DFT results

* Al1 B1 N2 (P-4m2, #115), +1% (100) biaxial strain: DFT-PBEsol electron effective mass 0.42 m0
* Lu4 O12 Ti3 (R-3, #148), -1% (0001) biaxial strain: SevenNet-0+D3(BJ) (machine-learned potential) energy relative to the unstrained structure 2.537 meV/atom, ⟨σ∥⟩ (tension positive) -3.712 GPa
* Co2 H6 Sn1 Zr1 (Amm2, #38), ferromagnetic (100) planes stacked antiferromagnetically: optB86b-vdW (remark: doubtful) largest single-site spin moment (m_max) 0.224 μ_B
* In2SSe2 (P3m1): MACE-MPA-0+D3(BJ) (machine-learned potential) formation enthalpy -0.6 eV/atom
* orthorhombic nickel monosilicide (Pnma, #62): WC D(E) averaged from about 0.4 eV below to about 0.4 eV above EF 0.275 states/eV per atom
* Sn2GeC (P-4m2), at 6 GPa: PET-OMat-S (machine-learned potential) mean atomic volume 21 Å^3/atom
* Sn2RuTaO6 (Fm-3m): SevenNet-l3i5 (machine-learned potential) min. optical phonon freq. at Γ (imag. as negative) -139.8 1/cm
* cubic cesium manganese trifluoride: DFT-PBE mean atomic volume 16 Å^3/atom